{"compound": "In2HfSiO7", "space_group": "Cm, no. 8", "method": "HSEsol", "calculated band gap [eV]": 4.33}
{"compound": "TiNiSi2(100) surface", "space_group": "Pmn21, no. 31", "system": "t_film = 9.5 Å", "method": "DFT-LDA", "density of states within about 0.2 eV of the Fermi energy [states/eV per atom]": 0.473}